First-principles data

Task: estimate the r2SCAN+rVV10 result for Br5 I2 Ta1 (I4mm).
Answer: Fermi-level DOS including spin-orbit effects 0.39 per eV per atom

Q: What does DFT (r2SCAN) give for B7 Ni1 Y3 (Cmcm)?
A: The colour parameter L* is 71, the colour parameter a* is -1, the b* is 3 and the C* (CIELAB color) is 3.

Q: What does r2SCAN+rVV10 give for Ce2 K3 S6 V1 (C2/m)?
A: The minimum vanadium–sulfur bond distance d_min is 2.61 angstrom, the minimum cerium–sulfur bond distance d_min is 2.79 angstrom and the minimum potassium–sulfur bond distance d_min is 3.12 angstrom.

Task: estimate the DFT (r2SCAN) result for Ag1 Rh4 Sb3 Sr2 (P-4m2).
Answer: unscreened Drude plasma energy 3.35 eV, unscreened plasma energy (minimum over polarisation directions) 3.01 eV, lowest plasmon energy ħω_pl 13.24 eV, plasmonic FOM (−Re ε/Im ε) at 633 nm 0.09, solar absorptance α_s (opaque) 44 % and VLT (10 nm film) 34 %

Q: What does r2SCAN+rVV10 shifted to the HSE06 gap give for C₁₂H₁₂O₆P₂Pb (C2/c)?
A: The refractive index extrapolated to infinite wavelength is 1.78, the optical dielectric constant is 3.16, the refractive index at a wavelength of 589 nm is 1.82, the zero-frequency electronic birefringence Δn(0) is 0.172, the birefringence at a wavelength of 589 nm is 0.196 and the V-number is 28.

Task: estimate the DFT (r2SCAN) result for Al3 Au6 Ca2 (R-3c).
Answer: product of resistivity and electron mean free path along the least favourable axis 22.8 ×10⁻¹⁶ Ω m²

Task: estimate the r2SCAN+rVV10 result for Ge1 Te3 Y4 (Cmmm).
Answer: modulus of rigidity 39.9 GPa, E 99.9 GPa, ν 0.25, crystal density 5.97 g/cm3, B 66.6 GPa and universal anisotropy index A^U 1.2

Q: What does DFT (r2SCAN) give for Cu1 S8 Zr4 (F-43m)?
A: The bulk modulus K is 66 GPa.

Task: estimate the DFT (r2SCAN) result for Be13 Sc1 (Fm-3c).
Answer: colour parameter L* 75, colour parameter a* -1, b* 2 and C* (CIELAB color) 2

Task: estimate the r2SCAN+U result for Cl2 F1 K1 V1 (P4/mmm).
Answer: formation enthalpy -2.25 eV/atom

Q: What does r2SCAN+rVV10 give for Ba1 Co1 P1 Zn1 (P4/nmm)?
A: The ⟨q_Bader⟩(Ba) is 1.15 e, the ⟨q_Bader⟩(Co) is 0.12 e, the ⟨q_Bader⟩(Zn) is -0.37 e and the ⟨q_Bader⟩(P) is -0.90 e.

Task: estimate the DFT (r2SCAN) result for Al6 La1 (P4/nbm).
Answer: reflectance at a wavelength of 450 nm 73 %, reflectance at a wavelength of 550 nm 65 %, reflectance at a wavelength of 633 nm 63 % and reflectance at a wavelength of 650 nm 63 %